First-principles data

Within r2SCAN+SOC, the monoclinic Ta₉Nb₂ (110) surface (space group C2/m) (thickness t = 8.9 Å) is found to have a density of electronic states g(E) within roughly 0.2 eV on either side of the Fermi level of 1.167 states/eV per atom. Within v2-sregTM, the rhombohedral ScZrPSe (112̄0) surface (space group R3m) (thickness t = 3.7 Å) is found to have a density of electronic states g(E) within roughly 0.2 eV on either side of the Fermi level of 0.894 states/eV per atom. Within r2SCAN+rVV10, the orthorhombic La₂NiSn₄ (110) surface (space group Amm2) (thickness t = 8.0 Å) is found to have a density of electronic states g(E) within roughly 0.2 eV on either side of the Fermi level of 0.631 states/eV per atom. The (101) surface of Lu2Cu2In (space group P4/mbm) (9.8 Å film) was studied in AM05 (remark: doubtful), where its density of electronic states g(E) within roughly 0.2 eV on either side of the Fermi level equals 0.698 states/eV per atom.